Computed values

At the GGA-PBE level, substitutional C on the N site in rhombohedral ordered Sc0.5Al0.5N in R-3m, rhombohedral (sublattice concentration 1/14) (remark: doubtful) shows a net spin magnetisation per cell of 0.143 Bohr magnetons and a largest local magnetic moment (spin contribution) of 0.043 Bohr magnetons.
According to LDA, Sn substituting for Ga in Ga2S2Te in I41md (1 in 12) has a net spin magnetisation per cell of 0.995 Bohr magnetons and a largest local magnetic moment (spin contribution) of 0.391 Bohr magnetons.